{"formula": "orthorhombic RhCaGe (101)", "sg": "Pnma, no. 62", "xc": "r²SCAN", "surface energy per unit area [J m-2]": 0.77}
{"formula": "hexagonal MoW₂C₃", "sg": "P6₃/mmc, no. 194", "xc": "r²SCAN", "volume per atom [Å^3/atom]": 10.4}
{"formula": "triclinic WNa₄O₅", "sg": "P-1, no. 2", "xc": "r²SCAN", "volume per atom [Å^3/atom]": 11.9}
{"formula": "CaBe2Sb2", "sg": "P-3m1", "xc": "the study of doping limits (r²SCAN+rVV10, against HSE06's band edges)", "p-type dopability limit above the valence band edge [eV]": -1.23, "n-type Fermi-level limit below EC [eV]": 0.40}
{"formula": "Ca in a 10 nm thick Al₃Ga₂₅In₈N₃₆ layer", "xc": "drift-diffusion with HSE06 capture coefficients and radiative matrix elements", "log10 of the internal quantum efficiency (IQE) at 10 A/cm² [%]": 1.93}
{"formula": "tetragonal AgLi₃Te₂", "sg": "I-42d, no. 122", "xc": "r²SCAN", "magnetization M [μB per atom]": 0.00}
{"formula": "hexagonal V₂CN", "sg": "P6₃/mmc, no. 194", "xc": "r²SCAN+rVV10", "ΔHf [eV per atom]": -0.91}
{"formula": "hexagonal lanthanum(III) bromide", "experimental value": "density = 5.07 g/cm³ (given as specific gravity), cohesive energy = 4.32 eV per atom (heats of formation)", "xc": "r²SCAN+rVV10", "ρ [g/cm3]": 5.08, "ΔE vs. competing phases [meV atom⁻¹]": -267, "cohesive energy (E_coh) [eV per atom]": 4.47}
{"formula": "negatively charged NV center in diamond with back-site silicon, a strain of (+2%, +2%, +2%) and isotopic abundances of 0.8% ¹³C and 7% ²⁹Si", "xc": "VASP (PBE) and PyCCE", "¹³C isotropic hyperfine constant a at the C1 site [MHz]": 87.1, "average number of nuclear-spin memories per center": 0.294, "inhomogeneous spin coherence time [µs]": 3.13}
{"formula": "tetragonal Al₄Re₅Si₆", "sg": "I4, no. 79", "xc": "r²SCAN", "magnetization M [μB per atom]": 0.00}
{"formula": "monoclinic PbTa₂O₆ (lead metatantalate)", "sg": "C2/c, no. 15", "xc": "r²SCAN", "high-frequency dielectric constant ε∞ (r2SCAN)": 5.30}
{"formula": "tetragonal IrRhScSi₂", "sg": "P4/nmm, no. 129", "xc": "GGA-PBEsol", "volume per atom [Å^3/atom]": 15.3}